Calculated properties

formula; space group; case; functional; remark; result
Ti8C3N2; C2/m, #12; -; r2SCAN+D3(BJ)-ATM; -; DOS within ~0.4 eV of EF 0.458 states/eV per atom
Hf2MoZn2; Cmmm; (100) surface, 7.3 Å film; DFT (PBEsol); -; surface energy 2.05 J/m²
RhThSb; F-43m, #216; (110) surface, t_film = 11.7 Å; r2SCAN meta-GGA; -; surface energy 1.18 J/m²
Zr10Mo10B2C13; P-1; close pair; r2SCAN+D3(BJ)-ATM; doubtful: the cells may differ in a second way, such as a distortion that only some of them made, so their differences needn't come from the stated change; defect pairing energy (negative when pairing is favourable) -0.006 eV